{"compound": "dissociative ionization of gas-phase GaFBr₂ by electron impact to give GaFBr⁺ + Br + 2e⁻", "method": "r²SCAN-D4//ωB97X-D3(BJ)", "remark": "not checked against measurements", "minimum energy thermochemically required for the reaction at 0 K [eV]": 12.06}
{"compound": "SiMe3(OH) adsorbed on amorphous Al2O3 with 7.2 OH per nm²", "system": "adsorbed as the whole molecule, 0.90 per square nanometre", "method": "RPBE-D3//r²SCAN+rVV10", "remark": "not checked against measurements; one small patch, and a learned potential made the glass; the surface is metastable, as it has a lower form", "energy of adsorption, negative when adsorption is favorable [eV]": -1.11}
{"compound": "ordered Hf₀.₅Zr₀.₅O₂", "space_group": "P1̄", "system": "Er-on-Hf substitution (Er_Hf), ordered alloy", "method": "r²SCAN with HSE06 band edges + a polaron self-interaction correction", "remark": "a charge may not be stable; the host's gap may be too narrow; the carriers probably lie mostly on the host's atoms; this method missed its lab check; 4f levels left out", "(+/0) defect level above the top of the valence band [eV]": 0.69, "(+/0) defect level below the bottom of the conduction band [eV]": 4.68, "(0/-) defect level above the top of the valence band [eV]": 0.71, "(0/-) defect level below the bottom of the conduction band [eV]": 4.67}
{"compound": "Si", "space_group": "Fd-3m", "system": "interstitial K at the Lomer edge dislocation, Burgers vector 1/2⟨110⟩, line along ⟨110⟩, glide plane (001), core structure: 5/7 ring, one defect per 15.4 Å of line", "method": "HSE06 on r²SCAN geometries", "remark": "the same calculation in r2SCAN missed its lab check; the crystal between the cell's cores is strongly sheared", "dislocation binding energy of the defect with charge +1, positive if attractive [eV]": 3.51}